[r2SCAN] NiYP [P63/mmc]: density = 5.877 g cm⁻³, mean distance to the closest neighbouring atom = 2.475 angstrom, unit-cell parameter a = 3.862 angstrom, lattice parameter c = 7.812 angstrom, mean bond length between the P site and its 3 nearest neighbours = 2.230 angstrom
[HSE06] W2Co2TiHf [Imm2] (remark: without LO-TO splitting): highest phonon wavenumber at q = 0 (without LO–TO splitting) = 321 cm⁻¹